First-principles data

At the DFT (r2SCAN) level, Ba1 Cd4 Mg1 Sb4 [#10] shows a volume of 29.9 Å³/atom.

At the MACE-MPA-0 (machine-learned potential) level, Al1 In1 N1 Sb1 [#25] (remark: doubtful: it relaxed to a cell whose proportions differ from the given one's by over 8%) shows a volume of 20.8 Å³/atom.